Crystal  Space group  Case  Theory  Remark  Electronic density of states near the Fermi level (within about 0.2 eV) [states/eV per atom]
Hf4ZrC5  I4/mmm  -  r2SCAN  -  0.114
TiZrP2Cl2  -  ultrathin sheet, +1% biaxial strain in its plane  PBEsol  doubtful  0.138